Simulation summary

r2SCAN+rVV10 run on pristine (101̄0)-oriented slab of wurtzite-phase ZnO, surface Zn atom (bonded to 3 O, and to Cl of the adsorbate; level with the adsorbate-free surface's top heavy atom) beside intact adsorbed MoO2Cl2, coverage 0.75 per nm² (remark: partly dissociated, with a bond stretched by over 18%; at best metastable, as a reacted form is lower) finished: shortest Zn-O bond distance = 1.90 Å, max. Zn-O bond distance = 2.15 Å, bond length between surface Zn and adsorbate Cl = 2.25 Å